Calculated properties

| Crystal | Space group | System | Method | Remark | Largest spin moment on one atom [μB] |
|---|---|---|---|---|---|
| Ca2FeSbO6 | P21/m | - | r²SCAN+rVV10 | not the ground state | 4.131 |
| CdMnTe2 | Cmmm | +2% biaxial strain in the (100) plane | PBE0 | - | 4.471 |